Simulation summary

orthorhombic B4Ga2Nb3 (space group Immm, #71), (001) slab, slab: large by RPBE → H adsorption energy (RPBE) -0.23 eV
monoclinic HO5TiV (space group Cc, #9) by r2SCAN+U+rVV10 → modulus of rigidity (G) 24 GPa, modulus of elasticity in tension 62 GPa
CsZr12Si12Te7Se5I (space group Amm2) by r2SCAN+rVV10 → modulus of rigidity (G) 37 GPa, modulus of elasticity in tension 89 GPa
orthorhombic Au4CuTa5 (space group Cmmm, #65) by PBEsol → volume 16.7 Å^3/atom
triclinic Cr6CuGd4O24 (space group P1, #1) by r2SCAN → heat of formation -2.36 eV atom⁻¹
BaMn(SO4)2 (space group P321) by r2SCAN+U (remark: the magnetic order is undecided) → total magnetic moment per atom 0.42 μ_B/atom
cubic As3Ge4Ru3 (space group Im-3m, #229) by HSE06 → calculated band gap 0.39 eV
monoclinic GdHg7PS7Se8Zn8 (space group Cm, #8) by r2SCAN+rVV10 → density 6.55 g/cm3, signed distance to the hull of all other phases (positive above) 119 meV/atom, cohesion energy 2.80 eV atom⁻¹